Within harmonic transition-state theory on rev-vdW-DF2, the reaction HCOOH* → HCOO* + H* on Mo(111) (remark: this method missed its lab check on barriers) is found to have a log10 of the rate constant of the forward reaction in s⁻¹ at 200 °C of 9.0, a log10 of the rate constant of the forward reaction in s⁻¹ at 300 °C of 9.6, a log10 of the rate constant of the forward reaction in s⁻¹ at 400 °C of 10.1, a common logarithm of the rate constant of the back reaction in s⁻¹ per site, at 300 °C and unit coverages of -0.6 and a log10 of the reactive sticking coefficient at 300 °C of 0.0.